DFT-PBEsol gives Sn1 Ti3 (space group No. 223) (remark: doubtful) a phonon-limited resistivity at 300 K of 143.3 μΩ cm. HISS+SOC predicts that Cu1 Mo1 Ru5 W1 (space group No. 38) has a computed band gap of 0.00 eV.